DFT results

Within HSE06, a (10-10)-oriented surface of In3La4 [R-3, rhombohedral] (8.4 Å slab) is found to have a work function of 3.12 eV. Within r2SCAN, a neutral H interstitial in La5Pb3S [P63/mcm] (36-atom cell) is found to have a largest shift of a host atom of 0.222 Å. Within r2SCAN, SSeSn [R3m, rhombohedral] is found to have a lattice constant a of 7.567 Å and a lattice constant c of 18.48 Å. Ag3Au2Pd2 [C2/m, monoclinic] was studied in r2SCAN+SOC (remark: doubtful: it includes the strain energy of another functional's geometry), where its formation energy equals -0.12 eV per atom. Within r2SCAN, lanthanum replacing barium (LaBa) in Ag2BaSb2 [Cmme, orthorhombic] (1 out of 6) is found to have a density of states within about 0.4 eV of the Fermi level of 0.260 states/eV per atom. Within HSE06, the (100) surface of In2GeTe6 [C2/c] (12.4 Å film) (remark: doubtful: it includes the strain energy of another functional's geometry) is found to have a surface energy of 0.40 J/m². Within PBEsol, NbW4Mo [C2/m] is found to have a volume of 15.9 Å³ per atom. A (100)-oriented surface of Cl2SiSr3 [Immm, orthorhombic] (12.2 Å slab) was studied in r2SCAN+D3(BJ), where its ionization potential equals 2.27 eV. Within PBEsol, a (101)-oriented surface of In2MgPo4 [I-42m, tetragonal] (11.4 Å slab) is found to have an electron affinity of 4.17 eV. Within r2SCAN, Ni7Rh3 [C2/m, monoclinic] (remark: doubtful) is found to have a formation energy of 0.01 eV per atom. A neutral vacant hafnium site (VHf) (site 2 of 2) in Hf3N6Nb2Zr [P-6m2, hexagonal] (48-atom supercell) was studied in PBEsol, where its density of states within about 0.4 eV of the Fermi level equals 0.337 states/eV per atom. A neutral bromine interstitial (Br_i) in BrCl3Nb [C2/m, monoclinic] (30-atom supercell) was studied in HSE06+D3(BJ), where its calculated widest gap near the Fermi level equals 1.463 eV, its calculated gap between filled and empty levels equals 1.463 eV, its net spin moment of the cell equals 1 μB and its largest spin moment on one atom equals 0.446 μB. The (001) surface of Ba2NiO4 [I4/mmm] (6.4 Å film) was studied in r2SCAN+rVV10, where its density of states within about 0.2 eV of the Fermi level equals 0.858 states/eV per atom. Within PBEsol, a (001)-oriented surface of Ga2In2IrSr [Pmma, orthorhombic] (14.5 Å slab) is found to have a surface energy of 0.87 J/m². A (001)-oriented surface of HfSnZr [Pnma, orthorhombic] (13.6 Å slab) was studied in GAM, where its work function equals 3.13 eV. A (110)-oriented surface of LaNiSc2 [P4/mmm, tetragonal] (11.4 Å slab) was studied in r2SCAN, where its surface energy equals 1.01 J/m².